We ran hybrid DFT (HSE06) on a near-interface carbon interstitial in SiO2/4H-SiC(11-20) (0.7 Å into the amorphous SiO2 from interface 2, bonded to 1 C + 1 O at charge +2, bonded to 1 O + 2 Si at charge -2) (remark: one site in one model; the defect moves or rebonds away from this site; its depth differs with its charge) and found that its M_tot (spin) for charge state -2 is 0.00 μB, its C–O bond length, the shortest bond of the C atom, in charge state -2 is 1.208 Å and its net atomic charge on the C atom from IAO population analysis, charge state -2 is -0.12 e.